Simulation summary

ωB97M-V//r2SCAN+rVV10 gives the reaction O-HfCl3* + H2O → O-HfCl2(OH)* + HCl (co-reactant's ligand exchange; following O-H* + HfCl4 → O-HfCl3* + HCl; the grafted Hf is bonded to one O and two OH of the surface) on α-Al2O3(0001), hydroxylated, 15.3 bridging OH groups/nm² (surface cell area 1.37 nm²) (remark: r2SCAN+rVV10 missed its lab check on barriers) a kinetic barrier, largest minimum-to-TS energy rise of 0.72 eV and an E_rev‡, largest minimum-to-saddle rise of 0.08 eV. HSE06-D3(BJ)//r2SCAN+rVV10 gives the etch step (*O)2Si(OH)2 + HF(g) → (*O)SiF(OH)2 + *OH (HF breaking the Si-O back bond, with a neighbouring group of the surface as the proton's relay) on amorphous SiO2 with 4.1 OH per nm² (at a site where one Si atom starts bonded to O at 1.60, O at 1.63, O at 1.64, O at 1.64 Å, 1.45 nm² cell) (remark: r2SCAN+rVV10 missed its lab check on barriers; one patch of a glass that a learned potential made; one site of one small amorphous model; the surface is metastable, as it has a lower form) a barrier height measured from the adsorbed state of 2.32 eV. RPBE//r2SCAN+rVV10 gives the etch step *Hf + *OH + HF(g) → *Hf-F + H2O(g) (HF turning OH into H2O) on amorphous HfO2 (6.7 OH/nm²) (surface unit cell of 1.19 nm²) (remark: not checked against measurements; one patch of a glass that a learned potential made; other bonds change too) a barrier height measured from the adsorbed state of 0.37 eV. r2SCAN+rVV10 gives the reaction N-Ti(NMe2)3* + NH3 + NH3 → N-Ti(NH2)(NMe2)2* + HNMe2 + NH3 (co-reactant's ligand exchange; following N-H* + Ti(NMe2)4 → N-Ti(NMe2)3* + HNMe2; the grafted Ti is bonded to one NH of the surface) on (0001)-oriented beta-Si3N4 with surface concentrations of 6.0 NH2/nm2 and 6.0 NH/nm2 (1.50 nm² surface cell) (remark: this method missed its lab check on barriers) an intrinsic activation energy (adsorbed state to transition state) of 0.89 eV, a TS energy relative to isolated reactants of 0.15 eV, an activation barrier for the reverse reaction, starting from the adsorbed products of 0.49 eV and a maximum rise in energy from any state to a later one on the full reaction and desorption profile of 0.89 eV. r2SCAN+rVV10 gives the reaction CoCp(CO)2 → Co(C5H5)(CO)* + CO* (dissociative adsorption) on bare Au(111) (1.16 nm² cell) (remark: this method missed its lab check on barriers) a ΔE‡ (from the adsorbed state) of 0.65 eV, an ETS relative to separated reactants of -0.46 eV, an activation energy for the back reaction of 0.17 eV and an overall barrier height, largest energy difference between any state and a later, higher one of 0.65 eV. rev-vdW-DF2 on r2SCAN+rVV10 geometries gives the reaction Si-O + H2S → Si-SH + H-O of one molecule with one Si-O bond in amorphous-phase Si2N2O (typical-bond average, N = 3) (remark: barely checked against measurements; a learned potential made the glass; probably about 0.2 eV too low, to judge by coupled cluster on molecules; at some sites the attacked bond doesn't fully break; includes the molecule's move from another atom, where it may react more easily; at some sites a higher saddle may lie on the way) an Ea (from the molecule's lowest state next to the bond) of 2.19 eV. r2SCAN+rVV10 gives the etch step (*Ge)(*Si)Si(OH)2 + H2O(g) + H2O(g) → (*Si)Si(OH)3 + *GeH + H2O(g) (H2O breaking the Si-Ge back bond, with a second H2O as the proton's relay; once the site has reacted with 1 H2O) on Si0.5Ge0.5(100)-2×1 with one H saturating the dangling bond of each dimer atom (Si site (starting bonds O 1.64, O 1.65, Si 2.36, Ge 2.40 Å) whose 2.40 Å bond is broken, cell area 1.22 nm²) (remark: this method missed its lab check on barriers; one random arrangement of the alloy) a barrier height ΔE‡ above the adsorbed pre-reaction complex of 1.20 eV, a TS energy relative to isolated reactants of 0.10 eV and an Ea,rev (from adsorbed products) of 1.15 eV. ωB97M-V//r2SCAN+rVV10 predicts that the reaction AlMe3 → AlMe2* + Me* (dissociative adsorption) on GaAs(110) clean surface (surface cell area 1.35 nm²) (remark: r2SCAN+rVV10 missed its lab check on barriers) has a ΔE‡ (from the adsorbed state) of 0.20 eV, an ETS relative to separated reactants of -1.03 eV and an activation energy for the back reaction of 0.38 eV. rev-vdW-DF2 on r2SCAN+rVV10 geometries gives the reaction Al-O + H2 → Al-H + H-O of one molecule with one Al-O bond in amorphous-phase LaAlO3 (at one 1.76 Å bond of the attacked AlO4 unit, selected for low transition-state energy, the leaving O bound to 1 Al and 3 La at 84°, 123° and 131° from the bond) (remark: barely checked against measurements; a learned potential made the glass; other bonds change too; probably about 0.2 eV too low, to judge by coupled cluster on molecules; the search is unsure in glasses with a metal; includes the molecule's move from another atom, where it may react more easily; the attacked bond doesn't fully break; a higher saddle may lie on the way) an Ea (from the molecule's lowest state next to the bond) of 0.90 eV. r2SCAN+rVV10 predicts that the etch step Cl(g) → Cl (on its neighbour Si), with none of the surface's bonds parted (the first reaction of Cl• near the Si-Si back bond of (*Si)2(*SiCl)SiCl; doped with As; As in place of a subsurface Si, two bonds from the site) on Si(100)(2×1)-Cl, one Cl atop each dimer atom (surface unit cell of 1.18 nm²) (remark: this method missed its lab check on barriers; a lower path may exist; another bond may react more easily; semilocal DFT tends to lower or remove radicals' barriers; the etchant has already bound at the start; the saddle may be that of another motion) has an activation energy from the initial state of 0.02 eV. HSE06-D3(BJ)//r2SCAN+rVV10 with a ωB97M-V cluster correction predicts that the etch step (*Ge)2(*GeH)Ge(OH) + HF(g) → (*Ge)2GeF(OH) + *GeH2 (HF breaking the Ge-Ge dimer bond) on dimerized Ge(100)-(2×1) with one terminal Ge-H bond per dimer atom (1.28 nm² supercell) (remark: r2SCAN+rVV10 missed its lab check on barriers) has a barrier height ΔE‡ above the adsorbed pre-reaction complex of 1.64 eV, a TS energy relative to isolated reactants of 1.04 eV and an energy barrier for the reverse reaction of 1.70 eV. r2SCAN+rVV10 predicts that the reaction H2(g) + Cl* → H* + HCl(g) (exchange with a surface group; the molecule's H atom bonds to the surface group's Cl atom, and the rest of the molecule stays on the surface) at a surface In atom on otherwise unpassivated InN(10-10) surface (N-H at a neighbouring site, 1.61 nm² periodic surface cell) (remark: not checked against measurements; the saddle may be that of another motion) has a ΔE‡ (from the adsorbed state) of 1.20 eV, an ETS relative to separated reactants of 1.03 eV, an Ea,rev (from adsorbed products) of 0.01 eV and a maximum uphill energy along the full pathway through desorption, from any state to any later one of 1.47 eV. r2SCAN+rVV10 gives the reaction Si-H + HCl → Si-Cl + H2 of one molecule with one Si-H bond in hydrogenated amorphous silicon, with 10% H (modelled as H12Si108) (at one 1.49 Å bond picked for a low transition state, with the attacked Si bonded to H at 1.49, Si at 2.40, Si at 2.44 and Si at 2.47 Å, and the leaving H to 1 Si) (remark: barely checked against measurements; a learned potential made the glass; other bonds change too; probably about 0.2 eV too low, to judge by coupled cluster on molecules; the highest of 2 saddles; a higher saddle may lie on the way) an Ea (from the molecule's lowest state next to the bond) of 1.02 eV. RPBE//r2SCAN+rVV10 gives the reaction GaCl3(g) → GaCl2* + Cl* (dissociative adsorption; GaCl2 goes to the Al atom and Cl to the N atom) at two bonded surface atoms (bare Al and bare N) on adsorbate-free AlN(11-20) (1.07 nm² surface cell) (remark: r2SCAN+rVV10 missed its lab check on barriers) an intrinsic activation energy (adsorbed state to transition state) of 2.73 eV and a TS energy relative to isolated reactants of 0.73 eV. HSE06-D3(BJ)//r2SCAN+rVV10 gives the reaction Be (adatom) + Ga (top layer) → Be (top layer) + Ga (adatom) (an adatom's exchange into the top layer) on clean (110)-oriented GaP surface (surface cell area 1.25 nm²) (remark: not checked against measurements) a ΔE‡ of 0.41 eV and an activation energy for the back reaction of 1.77 eV. r2SCAN on r2SCAN+rVV10 geometries predicts that the reaction Mg-O + H2 → Mg-H + H-O of one molecule with one Mg-O bond in amorphous-phase MgSiO3 (one 2.02 Å Mg–O bond selected for low product energy, attacked Mg with 5 O neighbours, leaving O with 1 Si and 2 Mg neighbours at 91° and 137° to the bond) (remark: barely checked against measurements; a learned potential made the glass; other bonds change too; probably about 0.2 eV too low, to judge by coupled cluster on molecules; the search is unsure in glasses with a metal) has an Ea (from the molecule's lowest state next to the bond) of 2.25 eV.